Calculations on a C interstitial in alpha-germanium(II) selenide (#62) with r2SCAN+rVV10 (remark: the spin is unsure; a lower state may be missing) yield a local moment on the C atom (charge -1, in its PAW sphere) of 0.08 μB.
Calculations on interstitial C in ceria (CeO2) (Fm-3m) with DFT-r2SCAN (remark: the spin is unsure; a lower state may be missing; this charge state isn't settled) yield a local moment on the C atom (charge +3, in its PAW sphere) of 0.04 μB.
Calculations on C incorporated on the N sublattice in ordered Sc₀.₁₂₅Al₀.₈₇₅N (#8) (ordered alloy, 4b site with 3 Al and 1 Sc nearest neighbors at an average distance of 1.91 Å) with DFT-r2SCAN (remark: the spin is unsure) yield a local moment on the C atom (charge 0, in its PAW sphere) of 0.38 μB.
With r2SCAN+rVV10, we obtain for a C interstitial in 1T-hafnium(IV) sulfide (#164) (remark: the spin is unsure; a lower state may be missing) a local moment on the C atom (charge -1, in its PAW sphere) of 0.19 μB.
With DFT-r2SCAN, we obtain for a C interstitial in bixbyite dysprosium(III) oxide (remark: the spin is unsure; a lower state may be missing; this charge state isn't settled; 4f moments left out) a local moment on the C atom (charge +1, in its PAW sphere) of 0.34 μB, a local moment on the C atom (charge 0, in its PAW sphere) of 0.61 μB and a local moment on the C atom (charge -1, in its PAW sphere) of 0.30 μB.